First-principles data

## orthorhombic Li2SiTeSe2 (space group Cmc2_1, No. 36)
AK13 results
hole effective mass (harmonic mean over directions): 0.754 m0